## Nb4W5 [I4/mmm]
r2SCAN results
mean atomic volume: 16.7 Å^3/atom